Calculated properties

| Crystal | Symmetry | Case | Method | Remark | Result |
|---|---|---|---|---|---|
| RbPb2PBr2 | #187 | +2% (0001) biaxial strain | r2SCAN | - | strain energy Es 3.944 meV atom⁻¹; ⟨σ∥⟩ (tension positive) 0.977 GPa |
| zincblende BP | #216 | +1.5% (001) biaxial strain | PBEsol | - | strain energy Es 5.998 meV atom⁻¹; ⟨σ∥⟩ (tension positive) 5.538 GPa |
| MnFeCo2 | #99 | ε_[100] = +1%, uniaxial | MEAM (force field) | - | strain energy Es 0.575 meV atom⁻¹; uniaxial stress (tension positive) 1.585 GPa |
| Sb2Se3 | #62 | -0.75% (100) biaxial strain | PET-MAD-S 1.6+D3(BJ) (machine-learned potential) | - | strain energy Es 0.601 meV atom⁻¹; ⟨σ∥⟩ (tension positive) -0.460 GPa |
| Sn2GeSe6 | P-31m | +2.4% biaxial strain in the (0001) plane | MACE-MPA-0+D3(BJ) (machine-learned potential) | - | strain energy Es 9.103 meV atom⁻¹; ⟨σ∥⟩ (tension positive) 2.364 GPa |
| GaAlO3 | R32 | -3.6% biaxial strain in the (10-10) plane | r2SCAN | - | strain energy Es 35.79 meV atom⁻¹; ⟨σ∥⟩ (tension positive) -18.10 GPa |
| Zn4GeSi3N8 | P-4 | +1.6% biaxial strain in the (110) plane, other dimensions held | LDA | - | strain energy Es 8.108 meV atom⁻¹; ⟨σ∥⟩ (tension positive) 7.891 GPa |
| BaCaTi2O6 | #225 | +1.5% (111) biaxial strain | r2SCAN | - | strain energy Es 6.485 meV atom⁻¹; ⟨σ∥⟩ (tension positive) 5.598 GPa |
| half-Heusler LiMgP | F-43m | -0.5% uniaxial strain along [110] | r2SCAN | - | strain energy Es 0.159 meV atom⁻¹; uniaxial stress (tension positive) -0.563 GPa |
| BaCoSO | #63 | +1% (100) biaxial strain | PET-OMat-S (machine-learned potential) | - | strain energy Es 1.655 meV atom⁻¹; ⟨σ∥⟩ (tension positive) 1.245 GPa |
| In7P6As | #160 | -0.8% (0001) biaxial strain | GFN1-xTB (tight binding) | - | strain energy Es 1.230 meV atom⁻¹; ⟨σ∥⟩ (tension positive) -0.932 GPa |
| LaLuO3 | #156 | ε_[0001] = -1%, uniaxial | SevenNet-l3i5 (machine-learned potential) | - | strain energy Es 0.487 meV atom⁻¹; uniaxial stress (tension positive) -1.057 GPa |
| SiGeC14 | #44 | +1.5% biaxial strain in (100), no Poisson relaxation | GFN1-xTB (tight binding) | - | strain energy Es 9.198 meV atom⁻¹; ⟨σ∥⟩ (tension positive) 13.32 GPa |
| Mg2ZnO3 | I4/mmm | +0.75% biaxial strain in the (001) plane | SevenNet-0 (machine-learned potential) | - | strain energy Es 0.861 meV atom⁻¹; ⟨σ∥⟩ (tension positive) 1.849 GPa |
| Na2Be2O3 | #14 | [001], [010] shear strain component = +3.38% | CHGNet 0.3.0 (machine-learned potential) | - | strain energy Es 2.371 meV atom⁻¹; σ_shear 2.467 GPa |
| ZrSnGeSi3N8 | #160 | ε_[0001] = -1.2%, uniaxial | PET-OMAD-S (machine-learned potential) | - | strain energy Es 1.822 meV atom⁻¹; uniaxial stress (tension positive) -4.742 GPa |
| Ti4Al2CN | #164 | -1.5% (0001) biaxial strain | SevenNet-0 (machine-learned potential) | - | strain energy Es 4.686 meV atom⁻¹; ⟨σ∥⟩ (tension positive) -3.726 GPa |
| Si5GeN8 | #6 | +3% biaxial strain in (001), no Poisson relaxation | PBE | doubtful | strain energy Es 30.47 meV atom⁻¹ |
| Zn5S3Se2 | #160 | +3% biaxial strain in (10-10), no Poisson relaxation | PBE | - | strain energy Es 18.82 meV atom⁻¹; ⟨σ∥⟩ (tension positive) 4.274 GPa |
| InGaSTe | #31 | ε_[100] = +1.5%, uniaxial | PET-OMAD-S (machine-learned potential) | - | strain energy Es 0.831 meV atom⁻¹; uniaxial stress (tension positive) 0.692 GPa |
| In2AlP2Sb | Imm2 | -2% biaxial strain in the (001) plane | PBEsol | - | strain energy Es 6.421 meV atom⁻¹; ⟨σ∥⟩ (tension positive) -1.864 GPa |
| Mg3Zn5O8 | #44 | -0.75% (010) biaxial strain | CHGNet 0.3.0+D3(BJ) (machine-learned potential) | - | strain energy Es 0.718 meV atom⁻¹; ⟨σ∥⟩ (tension positive) -1.196 GPa |
| TiMoAl6 | P4/mmm | +1% uniaxial strain along [001] | LDA | doubtful: it includes the strain energy of another functional's geometry | strain energy Es 4.525 meV atom⁻¹ |
| CaMoS2Cl | #119 | ε_[100] = +1.5%, uniaxial | PET-OMAD-S (machine-learned potential) | - | strain energy Es 0.984 meV atom⁻¹; uniaxial stress (tension positive) 0.937 GPa |
| rhombohedral Sb | R-3m | -1% biaxial strain in the (0001) plane | SevenNet-0 (machine-learned potential) | - | strain energy Es 1.225 meV atom⁻¹; ⟨σ∥⟩ (tension positive) -0.620 GPa |
| beta-GaS | - | -0.75% (0001) biaxial strain | MACE-MPA-0+D3(BJ) (machine-learned potential) | - | strain energy Es 1.165 meV atom⁻¹; ⟨σ∥⟩ (tension positive) -1.155 GPa |
| SnSiO4 | Cmmm | +4.5% shear strain between [100] and [010] | PBEsol | - | strain energy Es 3.910 meV atom⁻¹; σ_shear 2.818 GPa |
| TeSe5 | #1 | ε_[001] = -3%, uniaxial | PBEsol | - | strain energy Es 4.307 meV atom⁻¹; uniaxial stress (tension positive) -1.663 GPa |
| AlSb | - | +0.8% (001) biaxial strain | TPSS | - | strain energy Es 0.923 meV atom⁻¹; ⟨σ∥⟩ (tension positive) 0.631 GPa |
| CsAuBr2Cl | #8 | [100], [010] shear strain component = +1.12% | PBEsol | - | strain energy Es 0.056 meV atom⁻¹; σ_shear 0.054 GPa |
| PHF2 | #19 | +2% biaxial strain in (001), no Poisson relaxation | PET-MAD-S 1.6+D3(BJ) (machine-learned potential) | - | strain energy Es 0.824 meV atom⁻¹; ⟨σ∥⟩ (tension positive) 0.456 GPa |
| Ge7Si | #12 | +1% (001) biaxial strain | PBEsol | - | strain energy Es 2.224 meV atom⁻¹; ⟨σ∥⟩ (tension positive) 1.598 GPa |